formula  case  functional  remark  result
isolated ZnO(110) slab of 10 cation planes built from the B1 (Fm-3m) phase  2 by 2 cell, each surface having taken up 5 H$_{2}$O for every 51 Å²  r²SCAN+rVV10  not checked against measurements  cation layer 1 effective coordination number (layers numbered from the surface, mean of top and bottom) 5.1; cation layer 2 effective coordination number (layers numbered from the surface, mean of top and bottom) 5.9; cation layer 3 effective coordination number (layers numbered from the surface, mean of top and bottom) 6.0; cation layer 4 effective coordination number (layers numbered from the surface, mean of top and bottom) 6.0; cation layer 5 effective coordination number (layers numbered from the surface, mean of top and bottom) 6.0
unsupported (011) nanosheet comprising 8 cationic layers of orthorhombic Pca21-ZrO$_{2}$  bulk P ∥ c, clean slab  r²SCAN+rVV10  not checked against measurements; it may have no barrier to the lower form; only metastable  ECN of cation layer 1 from the P+ surface 5.3; ECN of cation layer 2 from the P+ surface 6.6; ECN of cation layer 3 from the P+ surface 6.2; ECN of cation layer 4 from the P+ surface 6.2; ECN of cation layer 5 from the P+ surface 6.6; ECN of cation layer 6 from the P+ surface 6.7
a free-standing (010) film of 5 cation layers cut from monoclinic (P21/c) Hf0.5Zr0.5O2  Hf and Zr in alternate planes, bare  r²SCAN+rVV10  not checked against measurements  cation layer 1 effective coordination number (layers numbered from the surface, mean of top and bottom) 5.25; cation layer 2 effective coordination number (layers numbered from the surface, mean of top and bottom) 6.5; cation layer 3 effective coordination number (layers numbered from the surface, mean of top and bottom) 6.6
a free-standing (210) film of 8 cation layers cut from antipolar orthorhombic (Pbca) HfO2  indexed on a 10.0 × 5.2 × 5.0 Å cell, with 3 H2O taken up on each face per 73 Å² cell  r²SCAN+rVV10  not checked against measurements  cation layer 1 effective coordination number (layers numbered from the surface, mean of top and bottom) 6.0; cation layer 2 effective coordination number (layers numbered from the surface, mean of top and bottom) 6.8; cation layer 3 effective coordination number (layers numbered from the surface, mean of top and bottom) 6.8; cation layer 4 effective coordination number (layers numbered from the surface, mean of top and bottom) 6.9